KO14P4V2 (P-1) by r2SCAN+U => nearest neighbours (P–O) 1.50 Å, nearest neighbours (V–O) 1.89 Å, nearest neighbours (K–O) 2.78 Å
Ni2TiSn (Cmcm) by r²SCAN => nearest neighbours (Ni–Ti) 2.48 Å, nearest neighbours (Ni–Sn) 2.68 Å
Ni5Pd7 (C2/m) by r²SCAN => nearest neighbours (Ni–Pd) 2.54 Å
Fe4GaTa (F-43m) by r²SCAN => nearest neighbours (Fe–Fe) 2.39 Å, nearest neighbours (Fe–Ga) 2.81 Å, nearest neighbours (Ta–Fe) 2.81 Å
Rb6AlP3 (P21/m) by r2SCAN+rVV10 => nearest neighbours (Al–P) 2.32 Å, nearest neighbours (Rb–Rb) 3.33 Å, nearest neighbours (Rb–P) 3.39 Å
AlBrHgTe (P3m1) by r2SCAN+rVV10 => nearest neighbours (Al–Br) 2.25 Å, nearest neighbours (Al–Te) 2.65 Å, nearest neighbours (Hg–Br) 3.68 Å
CeErRb2Se4 (P2/m) by r2SCAN+rVV10 => nearest neighbours (Er–Se) 2.86 Å, nearest neighbours (Ce–Se) 2.97 Å, nearest neighbours (Rb–Se) 3.38 Å
Sr5Ga9 (Cmcm) by r²SCAN => nearest neighbours (Ga–Ga) 2.70 Å, nearest neighbours (Sr–Ga) 3.17 Å
In3Pd2Zr3 (P-62m) by r²SCAN => nearest neighbours (Zr–Pd) 2.82 Å, nearest neighbours (Pd–In) 2.93 Å
Nb2VFe3 (R-3m) by r²SCAN => nearest neighbours (Fe–Fe) 2.44 Å, nearest neighbours (V–Fe) 2.46 Å, nearest neighbours (Nb–V) 2.86 Å
CrIr2Zn2 (I4/mmm) by r²SCAN => nearest neighbours (Zn–Zn) 2.58 Å, nearest neighbours (Cr–Ir) 2.60 Å
NbCrFe (Amm2) by r²SCAN => nearest neighbours (Fe–Fe) 2.38 Å, nearest neighbours (Cr–Cr) 2.40 Å, nearest neighbours (Cr–Fe) 2.43 Å, nearest neighbours (Nb–Fe) 2.82 Å
C8H8Cl2CoN4 (I4122) by r2SCAN+rVV10 => nearest neighbours (C–H) 1.08 Å, nearest neighbours (C–N) 1.33 Å, nearest neighbours (Co–N) 2.16 Å, nearest neighbours (Co–Cl) 2.40 Å
K2NiO4Pb (C2) by r2SCAN+U => nearest neighbours (Ni–O) 1.96 Å, nearest neighbours (Pb–O) 2.08 Å, nearest neighbours (K–O) 2.69 Å
DyNa2S4Y (P2/m) by r²SCAN => nearest neighbours (Dy–S) 2.74 Å, nearest neighbours (Y–S) 2.75 Å, nearest neighbours (Na–S) 2.91 Å
Mo4N3 (Imm2) by r²SCAN => nearest neighbours (Mo–N) 2.14 Å
C2CaFe2 (Fddd) by r²SCAN => nearest neighbours (Fe–C) 1.89 Å, nearest neighbours (Ca–C) 2.66 Å
BaIn6Sr5 (Cmmm) by r²SCAN => nearest neighbours (Sr–In) 3.44 Å, nearest neighbours (Ba–In) 3.62 Å
Ti2CoPt (P4/mmm) by r²SCAN => nearest neighbours (Ti–Co) 2.58 Å, nearest neighbours (Ti–Pt) 2.78 Å
C24H12F8I2N6O2 (P-1) by r2SCAN+rVV10 => nearest neighbours (C–I) 2.11 Å
Au2Si3Y2 (Cmcm) by r²SCAN => nearest neighbours (Si–Si) 2.31 Å, nearest neighbours (Au–Si) 2.47 Å, nearest neighbours (Y–Si) 3.00 Å
Ag3AlTe3 (P21/c) by r2SCAN+rVV10 => nearest neighbours (Al–Te) 2.59 Å, nearest neighbours (Ag–Te) 2.75 Å
P2Se3TeY6 (C2/m) by r²SCAN => nearest neighbours (Y–P) 2.74 Å, nearest neighbours (Y–Se) 2.81 Å, nearest neighbours (Y–Te) 3.03 Å
Al3C3Ta4Y2 (C2/c) by r²SCAN => nearest neighbours (Ta–C) 2.15 Å, nearest neighbours (Y–C) 2.50 Å, nearest neighbours (Al–Al) 2.80 Å
As2Ti (I4/mcm) by r²SCAN => nearest neighbours (As–As) 2.41 Å, nearest neighbours (Ti–As) 2.71 Å
YSc3Zn8 (P3m1) by r²SCAN => nearest neighbours (Zn–Zn) 2.57 Å, nearest neighbours (Sc–Zn) 2.96 Å, nearest neighbours (Y–Zn) 3.09 Å
Ag3Ba2CaSb4 (P-4m2) by r2SCAN+rVV10 => nearest neighbours (Ag–Sb) 2.75 Å, nearest neighbours (Ca–Sb) 3.02 Å, nearest neighbours (Ba–Ag) 3.69 Å
K2VTe3 (P-1) by r2SCAN+rVV10 => nearest neighbours (V–Te) 2.49 Å, nearest neighbours (K–Te) 3.46 Å
MoV4 (R-3m) by r²SCAN => nearest neighbours (V–Mo) 2.57 Å, nearest neighbours (V–V) 2.57 Å
IrSnZn (P4/nmm) by r²SCAN => nearest neighbours (Ir–Zn) 2.64 Å, nearest neighbours (Zn–Sn) 2.68 Å
SrLa2RhO6 (P21/c) by r²SCAN => nearest neighbours (Rh–O) 1.98 Å, nearest neighbours (La–O) 2.39 Å, nearest neighbours (Sr–O) 2.39 Å
Br7In3Np (Cm) by r2SCAN+rVV10 => nearest neighbours (Np–Br) 2.76 Å, nearest neighbours (In–Br) 2.97 Å